{"formula": "Hf3FeRh2", "sg": "P4/mmm", "xc": "OFR2", "remark": "doubtful", "magnetic moment [Bohr magnetons per atom]": 0.15}
{"formula": "Ag3PdNi", "sg": "P2/m", "case": "at p = 4 GPa", "xc": "MACE-MPA-0 (machine-learned potential)", "remark": "without LO-TO splitting", "ω_max(Γ) [cm-1]": 216}
{"formula": "In3GaAlN5", "sg": "R3m", "case": "(10-10) biaxial strain, ε = -3%", "xc": "r²SCAN", "length of lattice vector c [angstrom]": 40.47, "ρ_calc [g/cc]": 6.431, "mean nearest-neighbour distance [angstrom]": 1.981, "shortest Ga–neighbor distance in the first coordination shell [angstrom]": 1.892, "maximum first-shell bond length around gallium [angstrom]": 2.048, "strain component in the direction normal to (10-10) [%]": 2.645}
{"formula": "In4AlPAs4", "sg": "Imm2", "case": "under uniaxial strain of +3% in the [100] direction, other dimensions fixed", "xc": "HSE06", "remark": "without LO-TO splitting", "ω_max(Γ) [cm-1]": 345}